Simulation summary

Q: What does DFT (r2SCAN) give for SrNiAl4 in Cmcm?
A: The CIELAB lightness is 81, the a* is 2, the CIELAB b* is 0.00 and the CIELAB chroma C* is 2.

Q: What does DFT (r2SCAN) give for triclinic Bi<sub>6</sub>MgO<sub>20</sub>P<sub>4</sub> in P-1?
A: The energy separation between the two highest valence bands is 0.05 eV.

Q: What does DFT (r2SCAN) give for orthorhombic Pt<sub>6</sub>Y<sub>5</sub> in Cmmm?
A: The crystal density is 11.1 g/cm³.

Task: estimate the DFT (r2SCAN) result for Bi2ScO6 in P321.
Answer: ε<sub>1</sub> at 633 nm 5.0 and imaginary part of the dielectric function at 633 nm 3.3

Q: What does r2SCAN+U+rVV10 give for tetragonal Br<sub>2</sub>Cl<sub>4</sub>K<sub>2</sub>V in I4/m?
A: The cell volume per atom is 27 Å³/atom.

Q: What does r2SCAN+rVV10 give for orthorhombic Cs<sub>2</sub>HgS<sub>8</sub>Sn<sub>3</sub> in P2<sub>1</sub>2<sub>1</sub>2<sub>1</sub>?
A: The E<sub>hull</sub> is 3 meV per atom, the cohesive energy is 3.42 eV/atom, the crystal density is 4.25 g/cm³ and the ΔE<sub>f</sub> with SOC is -0.752 eV/atom.
Experiment gives it a density of 4.231 g/cm³ (orthorhombic, X-ray).

Q: What does DFT (r2SCAN) give for monoclinic Ge<sub>2</sub>PdSc<sub>2</sub> in C2/m?
A: The ω<sub>p</sub> is 2.70 eV, the Fermi velocity v<sub>F</sub> (rms) is 3.21 ×10⁵ m/s, the product of electrical resistivity ρ and carrier mean free path λ is 24.7 ×10⁻¹⁶ Ω m², the minimum plasma energy ħω_p is 2.28 eV, the largest principal value of ω<sub>p</sub> is 2.94 eV and the electrical resistivity times electron mean free path (ρ·λ) for transport along the best axis is 21.0 ×10⁻¹⁶ Ω m².

Q: What does hybrid DFT (HSE06) give for Y3BiTe2 in Immm?
A: The calculated band gap with SOC is 0.00 eV.

Task: estimate the DFT (r2SCAN) result for tetragonal AgNi<sub>2</sub>Zn<sub>9</sub> in P4/mmm.
Answer: energy width ΔE of the hyperbolic window 0.00 eV and average interband ε₂ between 800 and 2500 nm 14

Task: estimate the hybrid DFT (HSE06) result for triclinic C<sub>22</sub>H<sub>14</sub>N<sub>8</sub>O<sub>14</sub> in P-1.
Answer: calculated lowest direct bandgap 2.89 eV and calculated band gap with SOC 2.82 eV

Task: estimate the r2SCAN+rVV10 result for tetragonal Bi<sub>8</sub>Ca<sub>4</sub>Ni<sub>3</sub> in P-4m2.
Answer: energy width ΔE of the hyperbolic window 0.00 eV and average interband ε₂ between 800 and 2500 nm 31

Task: estimate the DFT (r2SCAN) result for monoclinic FeMnP<sub>2</sub> in P2<sub>1</sub>/m.
Answer: Mn-3d N(E<sub>F</sub>) per eV per Mn atom 0.47, Fe-3d N(E<sub>F</sub>) per eV per Fe atom 0.53 and P-3p N(E<sub>F</sub>) per eV per P atom 0.067